Calculated properties

DD-RSH-CAM run on InP (indium monophosphide), point defect Nb(In) finished: ZPL energy for electron capture by the +1 charge state = 0.83 eV, reorganization energy for electron capture by the q = +1 defect = 0.15 eV, average vibrational quantum for electron capture by a centre of charge +1 = 35 meV, lower bound on the Huang–Rhys factor S for electron capture in charge state +1 = 4.2, classical CC-diagram barrier to nonradiative electron trapping by a defect of charge +1 = 0.80 eV, free-to-bound emission peak (radiative electron capture, initial q = +1) = 0.69 eV
r2SCAN+rVV10 with HSE06 band edges run on rhombohedral moly disulfide, point defect F(S), on the 3a site with 3 Mo neighbours at a mean 2.40 Å (remark: this method missed its lab check on levels) finished: ZPL energy for electron capture by the +1 charge state = 0.73 eV, reorganization energy for electron capture by the q = +1 defect = 0.23 eV, average vibrational quantum for electron capture by a centre of charge +1 = 18 meV, lower bound on the Huang–Rhys factor S for electron capture in charge state +1 = 12.7, classical CC-diagram barrier to nonradiative electron trapping by a defect of charge +1 = 0.27 eV, emission FWHM at 300 K for electron capture in charge state +1 = 0.26 eV